| Compound | Case | Method | Remark | Result |
|---|---|---|---|---|
| clean Cu(111) | surface Cu atom (bonded to 9 Cu, and to B and Cl of the adsorbate; 0.1 Å above the adsorbate-free surface's top heavy atom; one of 3 alike) beside intact adsorbed BCl3, surface coverage 1.14 nm⁻² | PBEsol ΔSCF on r2SCAN+rVV10 geometries | its lab check passed, but had no case like this | binding energy Eb of the copper 2p3/2 level with respect to the Fermi energy after calibration to one experimental line 932.80 eV; Cu 2p3/2 core-level shift with respect to the substrate line -0.01 eV |
| gaseous (hexafluoroacetylacetonato)(vinyltrimethylsilane)copper (Cu(hfac)(vtms)) | Cu atom (bonded to 2 O and 2 C), free gas-phase molecule | RPBE ΔSCF on r2SCAN+rVV10 geometries | its lab check passed, but lacked some of these elements; its calibration, in a metal, may not carry over; less sure for a transition metal in a compound | EB(Cu 2p3/2) (E_vac = 0, calibrated to one experimental line) 939.55 eV |